crystal  symmetry  case  theory  result  experiment
wurtzite CdS  P63mc  +1.5% (0001) biaxial strain  PBE  cell parameter a 4.267 angstrom; unit-cell edge length c 6.748 angstrom; volumetric mass density 4.510 g/cm^3; mean distance to the closest neighbouring atom 2.583 angstrom; shortest S–neighbor distance in the first coordination shell 2.583 angstrom; maximum distance from S to its first-shell neighbors 2.587 angstrom  unstrained CdS (greenockite, P63mc): density 4.9 g/cm³ (298 K); unstrained CdS (wurtzite, P63mc): a = 4.14, c = 6.75 Å
Ni3Al4  C2/m  uniaxial strain ∥ [100]: -0.8%  PBEsol  cell parameter a 11.15 angstrom; cell parameter along the b axis 3.847 angstrom; unit-cell edge length c 4.794 angstrom; volumetric mass density 4.818 g/cm^3; mean distance to the closest neighbouring atom 2.392 angstrom; shortest Ni–neighbor distance in the first coordination shell 2.368 angstrom  -
Pt2Si  P63/mmc  P = 20 GPa  r2SCAN  cell parameter a 4.062 angstrom; unit-cell edge length c 5.716 angstrom; volumetric mass density 17.00 g/cm^3; mean distance to the closest neighbouring atom 2.479 angstrom  Pt2Si (α, ZrH2 type, I4/mmm) at ambient pressure: density 15.196 g/cm³ (at 34 at.% Si, X-ray density)
WVSe4  P-6m2  -  PBE+D3(BJ)  cell parameter a 3.285 angstrom; unit-cell edge length c 12.55 angstrom; volumetric mass density 7.795 g/cm^3; mean distance to the closest neighbouring atom 2.507 angstrom; shortest Se–neighbor distance in the first coordination shell 2.479 angstrom; maximum distance from Se to its first-shell neighbors 2.536 angstrom  -
AlInPAs  R3m  -0.8% biaxial strain in the (11-20) plane  PBE  cell parameter a 4.116 angstrom; unit-cell edge length c 20.04 angstrom; volumetric mass density 4.170 g/cm^3; mean distance to the closest neighbouring atom 2.440 angstrom; shortest In–neighbor distance in the first coordination shell 2.543 angstrom; maximum distance from In to its first-shell neighbors 2.656 angstrom  -
LiCoMo2O8  C2/c  -  PBE+U  cell parameter a 9.312 angstrom; cell parameter along the b axis 11.51 angstrom; unit-cell edge length c 4.954 angstrom; conventional-cell β 90.30 °  -
Fe3Co2Ni7  Pmm2  +1.2% biaxial strain in the (001) plane  PBEsol  cell parameter a 3.520 angstrom; cell parameter along the b axis 3.533 angstrom; unit-cell edge length c 10.31 angstrom; volumetric mass density 9.015 g/cm^3; mean distance to the closest neighbouring atom 2.450 angstrom; shortest Fe–neighbor distance in the first coordination shell 2.436 angstrom  -
Na2YAuCl6  Fm-3m  P = 2 GPa  PBE  cell parameter a 10.42 angstrom; volumetric mass density 3.194 g/cm^3; mean distance to the closest neighbouring atom 2.806 angstrom; shortest Cl–neighbor distance in the first coordination shell 2.579 angstrom; maximum distance from Cl to its first-shell neighbors 2.632 angstrom; volumetric change -5.917 %  -